{"compound": "clean (001)-oriented monoclinic HfO2 surface", "system": "surface Hf atom (bonded to 5 O, and to F of the adsorbate; 0.9 Å below the adsorbate-free surface's top heavy atom) beside intact adsorbed CHF3, adsorbed at an areal density of 0.95/nm²", "method": "HSE06 ΔSCF on r²SCAN+rVV10 geometries", "remark": "its lab check passed, but had no case like this; the surface is metastable, as it has a lower form; a bond of the surface opens; less sure for a transition metal in a compound", "core-level Hf 4f7/2 binding-energy shift (relative to the substrate's own line) [eV]": -0.09}